First-principles data

amorphous HfO2 with 6.7 OH per nm², inhibitor layer of (dimethylamino)dimethyl(octyl)silane (bound by SiMe2(nOct)(NMe2) + H* → SiC10H23* + C2H7N), 1.19 nm² cell
functional: HSE06-D3(BJ)//r2SCAN+rVV10
remark: r2SCAN+rVV10 missed its lab check on layers' densities and losses; one patch of a glass that a learned potential made; sensitive to the site; this layer may not form
reaction energy per newly adsorbed molecule as the surface density rises from 0 to 0.8 molecules/nm²: -2.04 eV

clean TiN(100), reaction Mo(CO)6 → Mo(CO)5* + CO* at a full inhibitor layer of 2,2,6,6-tetramethyl-3,5-heptanedione (enol) (bound by Hthd → C11H19O2* + ½ H2; 1.7 per nm²), lateral cell area: 1.78 nm²
functional: r2SCAN+rVV10
remark: not checked against measurements; an unconfirmed saddle; its electronic state is in doubt
E_TS − E_IS, with the adsorbed state as initial state (IS): 0.53 eV